lone Au atom adsorbed on Cu(110) with both in-plane lattice constants expanded by 1.5% by r²SCAN+rVV10 -> distance to the nearest Cu atom (at its lowest site) 2.51 Å, height above the clean surface's outermost atom (at its lowest site) 1.31 Å, Bader charge (at its lowest site) -0.43 e, magnitude of its Hirshfeld spin moment (at its lowest site) 0.00 μB